* amorphous Si3N4 with surface densities of 4.3 NH2 and 4.3 NH per nm², reaction [C2F3O2]* + HfCl4 → Cl* + [C2F3O2]HfCl3 at a full inhibitor layer of CF3COOH (bound by CF3COOH + NH2* → C2O2F3* + NH3; 3.4 per nm²), less one molecule per cell,, cell footprint 1.16 nm², gas pressure set to 10 Pa: transition-state theory on optB88-vdW//r2SCAN+rVV10 (remark: not checked against measurements; its edge-sharing tetrahedra may be unusually reactive; one patch of a glass that a learned potential made; the slab has a lower form; with estimated vibrations) log10 of the rate constant of the reaction from the adsorbed state in s⁻¹ (250 °C) -5.3
* clean (0001) facet of α-phase Al2O3, ordered monolayer of the phosphonic acid C6H7O3P (R-PO(OH)2 → RPO3H* + H*, R = phenyl, H* on a surface anion), areal density 5.11 nm⁻², 2-molecule supercell: optB88-vdW on rev-vdW-DF2 geometries (remark: this kind of calculation missed its lab check; such changes were mostly too negative; protons moved, so the layer isn't quite the equation's product; includes a rearrangement of the surface) change in work function on coating (the step in the vacuum level, with no band bending) -0.59 eV
* Be-doped InAs (F-43m, 6.25% of In sites substituted, 1.1×10²¹ cm⁻³), periodic dopant array, charge state q = 0, cell fixed to the undoped r2SCAN+rVV10 lattice, no SOC: LAK on r2SCAN geometries (remark: the same calculation in HSE06 missed its lab check) rise of the absorption edge 0.555 eV, optical effective mass of the holes 0.534 m_e, unscreened plasma energy 1.69 eV
* bare Cu(111) surface, reaction [C4H9S]* + Hf(MeCp)2Me(OMe) → Me* + [C4H9S]Hf(MeCp)2(OMe)* (Hf(MeCp)2Me(OMe) = methoxo(methyl)bis(methylcyclopentadienyl)hafnium) at a full inhibitor layer of butanethiol (bound by BuSH → C4H9S* + ½ H2; 6.1 per nm²), cell footprint 1.48 nm², gas pressure set to 10 Pa: transition-state theory on rev-vdW-DF2//r2SCAN+rVV10 (remark: not checked against measurements; a higher saddle may lie on the way; a product has no bond to the surface, and might desorb; a surface atom is drawn up, over an unknown barrier; an inhibitor lifts off the surface, over an unknown barrier; from a constrained structure, not a true saddle; includes a rearrangement of the surface; the top may be a constrained point on the way into the layer; with estimated vibrations) log10 of the reverse rate constant in s⁻¹ (250 °C) 4.6
* amorphous HfO2 with 6.7 OH/nm², reaction O-H* + Hf(NMe2)4 → O-Hf(NMe2)3* + HNMe2 (Hf(NMe2)4 = tetrakis(dimethylamido)hafnium) at a full inhibitor layer of 3-hexyne (bound by hexyne + H* → C6H11*; 2.5 per nm²), less one molecule per cell,, 1.19 nm² supercell: rev-vdW-DF2//r2SCAN+rVV10 (remark: not checked against measurements; one patch of a glass that a learned potential made) transition-state energy (relative to the separated reactants) -0.49 eV, activation barrier (from the adsorbed state) 0.37 eV, shift of the transition-state energy by the inhibitor (inhibited less uninhibited surface, each at its best site) 1.18 eV, reaction energy (from the separated reactants to the adsorbed products) -1.43 eV, reaction energy (from the separated reactants to the separated products) -1.18 eV
* InGaZnO4 (P2/m), N on O's site next to a vacancy of Zn, with its cations ordered, in its lowest form at each charge: hybrid DFT (HSE06) (remark: not checked against measurements) relaxation volume (charge -2, Fermi level at the valence band top) 1.9 Å³, relaxation volume (charge -2, Fermi level at the conduction band bottom) -5.5 Å³
* the reactant complex of the gas-phase reaction HN(CH3)2 + SiF(OSiH3)3 → HF + Si(OSiH3)3(N(CH3)2), singlet; second reactant: a molecular model of a fluoride; surface modeled: silica: ωB97X-D3(BJ) H-N distance (bond that the reaction breaks) 1.02 Å, H-N Mayer bond order (bond that the reaction breaks) 0.95, Si-F distance (bond that the reaction breaks) 1.63 Å, Si-F Mayer bond order (bond that the reaction breaks) 1.02, H-F distance (bond that the reaction forms) 2.53 Å, H-F Mayer bond order (bond that the reaction forms) 0.00
* thermal-mode ALD Mo on Mo(321) (precursor: MoO2Br2, co-reactant: B2H6), doses: 10 Pa for 2 s then 100 Pa for 10 s, with 5 s purges: a mean-field microkinetic model on optB88-vdW//rev-vdW-DF2 (worse than guessing on published processes) (remark: this model missed its lab check; every site acts as a step edge in the model; saturation is unsure, as dense layers rebuild the surface; no growth of Mo, with solid B favoured; that may be false, as this functional puts deposition too far uphill) net Mo growth per cycle (300 °C) 0.00 atoms/nm², net Mo growth per cycle (400 °C) 0.00 atoms/nm²
* amorphous WO3, OH coverage 4.1 nm⁻² (native WOx model), reaction O-H* + Hf(NO3)4 → O-Hf(NO3)3* + HNO3, cell footprint 1.46 nm², gas pressure set to 10 Pa: transition-state theory on ωB97M-V//r2SCAN+rVV10 (remark: r2SCAN+rVV10 missed its lab check on sticking probabilities; a higher saddle may lie on the way; an upper limit; no saddle was found; one patch of a glass that a learned potential made; the path is probably at a poor site) log10 of the net rate per site in s⁻¹, ignoring competing reactions (150 °C) 4.1, log10 of the net rate per site in s⁻¹, ignoring competing reactions (250 °C) 4.0, log10 of the net rate per site in s⁻¹, ignoring competing reactions (350 °C) 4.0, log10 of the net rate per site in s⁻¹, ignoring competing reactions (450 °C) 3.9
* 4-layer stack of BN in Ab Ba Ab Ba stacking, site letters run upward through the stack, cations lowercase and anions uppercase: DFT (LDA) (remark: not checked against measurements) valence band maximum relative to the vacuum above -6.117 eV, conduction band minimum relative to the vacuum above -2.008 eV
* Cu atom dissolved interstitially in amorphous Ru70Ta30, largest interstitial voids as initial sites, relaxed, arithmetic mean over sites: PBEsol on r2SCAN geometries (remark: not checked against measurements; a learned potential made the glass) solution energy (against bulk Cu) 0.32 eV, solution energy at the easiest hop's saddle (against bulk Cu) 1.76 eV
* Si(100)-(2×1) surface with all dimers doubly occupied by Cl (one per dimer atom), recoil ejection of Cl from the surface, kick 25° from the outward normal at a random open azimuth to the Cl atom, which has 1 Cl-Si bond to the surface and is outermost, 1.18 nm² cell at 0 K: HSE06 on r2SCAN geometries (remark: the same calculation in r2SCAN missed its lab check on differences between elements' cohesive energies) frozen-atom removal energy (to take neutral Cl far away with every atom frozen) 4.06 eV
* Al(C2H5)Cl on the Al-terminated (110) surface of Al3Ta: RPBE//rev-vdW-DF2 (remark: the same calculation in rev-vdW-DF2 missed its lab check) formation energy (against Al(s), CH4(g), HCl(g) and H2(g)) 0.12 eV
* NH on the bare NiAl(110) surface, intact molecule, surface coverage 1.08 nm^-2: r2SCAN+rVV10 shortest bond from adsorbate N to surface Ni 1.96 Å, shortest bond from adsorbate N to surface Al 1.88 Å, largest change in N-H bond length on adsorption -0.026 Å
* bare Ru(0001), (cyclopentadienyl)tris(dimethylamido)hafnium adsorbed on a full inhibitor layer of ethanol (bound by EtOH → C2H5O* + ½ H2; 5.7 per nm²), less one molecule per cell,, 1.57 nm² cell, gas at 10 Pa: transition-state theory on optB88-vdW//r2SCAN+rVV10 (remark: not checked against measurements; with estimated vibrations) log10 of the equilibrium fractional coverage by the intact molecule, ignoring reactions (250 °C) -7.8
* Lu-substituted Al0.83Sc0.17N in the rocksalt structure (Lu cation-site fraction 16.7%), zero pressure, one Al32Sc8Lu8N48 SQS: HSE06 on r2SCAN+rVV10 geometries (remark: the same calculation in r2SCAN+rVV10 missed its lab check) energy relative to the wurtzite phase 184.5 meV per formula unit
* orthorhombic AlHf (Cmcm, orthorhombic), stoichiometric composition: RPBE + transition-state theory with r2SCAN vibrations (remark: the same calculation in r2SCAN missed its lab check on diffusion in compounds; a lower path may exist) Arrhenius activation energy at 300 °C of the net-transport (not tracer) diffusivity of Hf (along c) 3.82 eV, log10 of the net-transport (not tracer) diffusivity of Hf in cm²/s at 100 °C (along c) -52.7, log10 of the net-transport (not tracer) diffusivity of Hf in cm²/s at 300 °C (along c) -34.7, log10 of the net-transport (not tracer) diffusivity of Hf in cm²/s at 400 °C (along c) -29.7
* amorphous In-Ga-Zn oxide (In:Ga:Zn = 2:3:1), O atom (neighbours In at 2.06 Å (which has 6 O), In at 2.09 Å (4 O), In at 2.12 Å (6 O); 3.33 Å from the defect) at an O vacancy holding one H (charge 0; as H on metal; the missing O was bonded to 2 In and 2 Ga; nearest metals In at 1.7 Å, Zn at 1.8 Å, Ga at 2.2 Å, Ga at 3.2 Å and Ga at 3.6 Å): DFT (r2SCAN) (remark: a learned potential made the glass; it may ionize in a larger cell; this form is never the stable one in HSE06) net s spin on the atom (in its PAW sphere) 0.006 electrons, net p spin on the atom (in its PAW sphere) 0.051 electrons
* sigma-5 (210)[001] symmetric tilt grain boundary in fcc Ag with Ga impurity, one segregated atom for every 0.75 nm² of boundary: RPBE (remark: the same calculation in r2SCAN missed its lab check) segregation energy from a substitutional site in bulk Ag (negative if bound) (most stable site) -0.26 eV
* C-doped Si (Fd-3m, 3.12 at.% substitutional C, 1.5×10²¹ cm⁻³), neutral dopants in a periodic supercell, undoped r2SCAN lattice parameters, without SOC: TASK on r2SCAN geometries (remark: not checked against measurements) shift of the valence band edge on doping (aligned at the host's cores) -0.004 eV, spectral weight kept by the valence band edge 93 %, share of the valence band edge on C 2.9 %, shift of the conduction band edge on doping (aligned at the host's cores) 0.011 eV, spectral weight kept by the conduction band edge 93 %, share of the conduction band edge on C 3.6 %
* 4H-CSi, C on the Si site next to O replacing C, 4H polytype, charge +2, Cs symmetry, local vibrational mode: the 2nd highest of 2: DFT (r2SCAN) (remark: may lie within the host's longitudinal optical band) isotope shift of the harmonic wavenumber (¹³C in place of ¹²C at the defect's C) -19.6 cm-1
* polar orthorhombic (Pca21) HfO2 with Sn on 25% of the cation sites, zero stress, single Hf24Sn8O64 SQS cell, homogeneous polarization switching with polar and spacer layers interchanged: DFT (LDA) (remark: not checked against measurements) switching barrier 44.9 meV per formula unit, energy of the reversed state relative to the start, with the dopants left in place 1.0 meV per formula unit, spontaneous polarization (half the charge switched along c) 49.8 μC/cm²
* silylated SiO2 (α-cristobalite, (101) face) with 2.4 –OSi(CH₃)₃ and 2.4 residual OH per nm², adsorbed atomic O, surface coverage 0.61 nm⁻²: r2SCAN on r2SCAN+rVV10 geometries (remark: one of several forms of this termination; at best metastable, as a reacted form is lower; a bond of the surface opens) shift of the vacuum level by the adsorbate (relative to the adsorbate-free surface) -0.02 eV
* an isolated pair of neutral He and As atoms, lowest electronic state found, relative to the separate atoms: scalar-relativistic CCSD(T) (remark: not checked against measurements) interaction energy (0.3 Å apart) 553.5 eV, interaction energy (0.35 Å apart) 384.3 eV, interaction energy (0.4 Å apart) 279.1 eV, interaction energy (0.45 Å apart) 209.4 eV, interaction energy (0.5 Å apart) 160.0 eV, interaction energy (0.6 Å apart) 95.14 eV